Calculated properties

hybrid DFT (HSE06) run on Mn₄FeCoAl₆ (space group No. 38) finished: net moment = 1.52 μB/atom
hybrid DFT (HSE06) run on K₂MnCl₄Br₂ (space group No. 139), uniaxial strain ε = +2.4% along [001] finished: net moment = 0.33 μB/atom
DFT (r2SCAN) run on MoMn3Se4 (space group P-43m), on the lattice of MoMn3Te4 (remark: doubtful) finished: net moment = 1.38 μB/atom
DFT (r2SCAN) run on CoNiPt₆ (space group No. 139) finished: net moment = 0.66 μB/atom